{"formula": "low-density non-crystalline InGaZnO4 (mass density 4.75 g/cm³)", "case": "O atom (bonded to 2 Ga and 1 Zn; 2.87 Å from the defect) at an O vacancy holding one H (charge +1; as H on metal; the missing O was bonded to 2 In, 1 Ga and 1 Zn; nearest metals Ga at 2.0 Å, In at 2.0 Å, In at 2.5 Å, Zn at 2.8 Å and Zn at 3.5 Å)", "xc": "DFT-r2SCAN", "remark": "such values missed their lab check; a learned potential made the glass", "C_Q(¹⁷O) [MHz]": 4.92, "quadrupole asymmetry parameter η": 0.57}